DFT results

Task: estimate the HSE06 result for H_i in the interfacial region of GeO2 on Ge(001) (Δz = 6.3 Å into Ge from interface 1, 2 Ge bonded in the +1 state, 1 Ge in the -1 state) (remark: one site in one model; this method missed its lab check).
Answer: Fermi-contact term A_iso for Ge-73, atom of highest spin density, q = 0 -109.6 MHz